formula	system	method	remark	nuclear quadrupole coupling constant C_Q of ⁶⁷Zn [MHz]
amorphous InGaZnO4 of low density (5.24 g/cm³)	Zn atom (bonded to 4 O; to 5 O without the defect; 2.24 Å from the defect) at an O vacancy holding one H (charge +1; as H on metal; the missing O was bonded to 2 In and 1 Zn; nearest metals In at 2.0 Å, In at 2.1 Å, Zn at 2.2 Å, Zn at 3.1 Å and Ga at 3.2 Å)	LAK on r2SCAN geometries	such values missed their lab check; a learned potential made the glass	25.9